First-principles data

Q: What does LDA give for AlFeGa (Pmmm)?
A: The density of states within about 0.2 eV of the Fermi level is 0.719 states/eV per atom, the mean Fermi velocity is 3.780 10⁵ m/s and the largest spin moment on one atom is 0.000 μB.

Q: What does r²SCAN give for CNb (P-6m2) (+1.6% uniaxial strain along [0001])?
A: The density of states within about 0.2 eV of the Fermi level is 0.799 states/eV per atom, the mean Fermi velocity is 3.721 10⁵ m/s, the energy relative to the unstrained cell is 5.382 meV/atom and the uniaxial stress, positive in tension is 9.891 GPa.